Calculated properties

SrBi2O4 (C2/m) by Meep, on r2SCAN+rVV10 with the gap of HSE06 -> metalens zone efficiency at 633 nm 39.7 %
Cd3BeTe4 (P-43m) by Meep, on r2SCAN+rVV10 with the gap of HSE06 -> metalens zone efficiency at 633 nm 77.8 %
Mo5SrO8 (P21/c, No. 14) by Meep, on r2SCAN with the gap of HSE06 -> metalens zone efficiency at 633 nm 10 %
GaMg2CuSe4 (I-42m, No. 121) by Meep, on r2SCAN+rVV10 with the gap of HSE06 -> metalens zone efficiency at 633 nm 62.9 %
BeCd3S4 (Pmn21, No. 31) by Meep, on r2SCAN+rVV10 with the gap of HSE06 -> metalens zone efficiency at 633 nm 50.4 %
BiAgOTe (P4/nmm, No. 129), gap: HSE06, wavelength: 633, pitch: 285, height: 316 by an index that was given by hand (remark: with an index that was given by hand) -> metalens zone efficiency at 633 nm 9.8 %, index of refraction of the film at 633 nm 3.60, film k at 633 nm 0.60
Sn4ZrO10 (P-1, No. 2) by Meep, on r2SCAN with the gap of HSE06 -> metalens zone efficiency at 633 nm 24.7 %
SnCaTeO6 (P312, No. 149) by Meep, on r2SCAN with the gap of HSE06 -> metalens zone efficiency at 633 nm 17.6 %
SrPbTi2O6 (P4/mmm) by Meep, on r2SCAN with the gap of HSE06 -> metalens zone efficiency at 633 nm 60.5 %
aluminum monosulfide (R3m, No. 160) by Meep, on r2SCAN+rVV10 with the gap of HSE06 -> metalens zone efficiency at 633 nm 57.1 %
Cd2Mg2TeSe3 (P-4m2, No. 115) by Meep, on r2SCAN+rVV10 with the gap of HSE06 -> metalens zone efficiency at 633 nm 60.8 %
Cd2HgTe3 (Cc, No. 9) by Meep, on r2SCAN+rVV10 with the gap of HSE06 -> metalens zone efficiency at 633 nm 18.6 %